Simulation summary

first intermediate of Br2-mediated aqueous oxidation of the In-Sb bond in In(OH)2(H2O)-SbH2, a cluster representing InSb, 3 further explicit waters, etchant at 1 mol/L, multistep oxidation; at this point: with the bond whole and no new group other than water on the metal after the oxidant has split; ωB97M-V/SMD//B3LYP-D4; In-Sb Wiberg bond order (bond to the leaving group): 0.34; intrinsic atomic orbital charge on the central In: 1.51 e; intrinsic atomic orbital charge on the leaving Sb: 0.74 e